Calculated properties

transition-state theory on HSE06-D3(BJ)//r²SCAN+rVV10 gives the reaction Ru(tmm)(CO)3 → Ru(tmm)(CO)2* + CO (Ru(tmm)(CO)3 = tricarbonyl(trimethylenemethane)ruthenium) at a full inhibitor layer of butyltrihydroxysilane (bound by Si(nBu)(OH)3 → SiC4H11O3* + H*; 2.8 per nm²) on methylated amorphous SiO2 (a model of SiOCH), with 2.8 Si-CH3 and 1.4 OH per nm² (1.45 nm² cell, gas at 10 Pa) (remark: not checked against measurements; a surface atom is drawn up, over an unknown barrier; an unconfirmed saddle; one patch of a glass that a learned potential made; the slab may have a lower form; with estimated vibrations) a log k (base 10, k in s⁻¹) for the surface reaction from the adsorbed state at 250 °C of -7.7.